Simulation summary

Mg2B(100) in C2/m, #12, t_film = 10.8 Å
functional: DFT-LDA
work function: 3.20 eV

Hf3Cu4Si2(10-10) in P-62m, #189, t_film = 16.2 Å
functional: r2SCAN meta-GGA
work function: 3.48 eV